DFT results

Formula, Space group, System, Functional, Remark, Conduction-band effective mass [mₑ], observed
chalcopyrite CdSiP2, -, uniaxially strained by -0.8% along [110], DFT-PBEsol, -, 0.34, -
NaLi2Rh3S6, "R-3, No. 148", -, GLLB-SC, doubtful, 0.62, -
wurtzite ZnO, -, +2.4% equibiaxial strain in (10-10), SCAN+rVV10, -, 0.17, unstrained ZnO (P63mc): electron mass 0.24 m_e (298 K)
Hf2TeSH2Br2, "Pm, No. 6", -, MGGAC, doubtful, 0.80, -
MgPb3S3Se, R3m, -, DFT-r2SCAN, -, 0.28, -
InAl3P2SbAs, "Cm, No. 8", -1% equibiaxial strain in (100), optPBE-vdW, -, 0.15, -
Sr2MoCdO6, "Fm-3m, No. 225", -, r2SCAN+D3(BJ), -, 2.11, -
CSe2, "Pa-3, No. 205", -, DFT-HSE06, -, 1.63, -
C2H4Se2, "Pna21, No. 33", -, r2SCAN+D3(BJ), -, 2.16, -
Hf2PtS2Se4, "Cm, No. 8", uniaxially strained by -1% along [001], r2SCAN+D3(BJ), -, 1.41, -
Cs2LaYO4, "P2/m, No. 10", -, DFT-PBEsol, -, 0.49, -
Mn3WO6, R-3, -1.5% uniaxial strain along [11-20], DFT-r2SCAN, not the ground state; doubtful, 1.82, -
WMoS3Se, -, isolated sheet, GFN1-xTB (tight binding), -, 0.51, -
RaPdCl6, "R-3m, No. 166", -, DFT-r2SCAN, doubtful, 0.58, -
MgPb5O6, "P4mm, No. 99", at p = 3 GPa, r2SCAN+rVV10, -, 0.32, -
post-perovskite Al2O3, -, at p = 4.5 GPa, DFT-PBEsol, -, 0.36, -
Ge2H7NS, Cc, -, rVV10, -, 0.53, -
C4H6N4O3S2, "P-1, No. 2", at p = 2 GPa, rVV10, doubtful: the cell isn't fully relaxed, 2.47, -
C7H8S, "P21, No. 4", +2.4% equibiaxial strain in (010), r2SCAN+D3(BJ), -, 1.36, -
orthorhombic HgO, -, uniaxially strained by -2.4% along [010], r2SCAN+D4, -, 1.34, -
CBrAs, "R3m, No. 160", -, r2SCAN+D3(BJ), doubtful, 1.11, -
CsNaTlPO4, "I-4, No. 82", -, WC, -, 1.88, -
Be2Cd3SSe4, "I-4m2, No. 119", -, OFR2, -, 0.14, -
Sr3TiSnO7, "I4mm, No. 107", -, DFT-r2SCAN, -, 0.70, -